At the SG4 level, CrCu2 in I4/mmm (remark: not the ground state; doubtful) shows a V/N of 11 Å³/atom.